DFT results

Q: What does MS2 give for VNbC2 in Fd-3m (remark: doubtful: it includes the strain energy of another functional's geometry)?
A: The energy per atom referenced to the R3̄m atomic arrangement is 0.703 meV per atom.